Computed values

| Formula | System | Functional | Remark | (+1/-1) charge transition level above the VBM [eV] |
|---|---|---|---|---|
| N on O's site in amorphous InGaZnO4 of low density (5.24 g/cm³) | at an O site originally bonded to Ga at 1.86 Å, Ga at 1.88 Å, Zn at 2.04 Å | HSE06 | a learned potential made the glass; not checked against measurements, and a related check on crystals missed; one site in one model | 1.66 |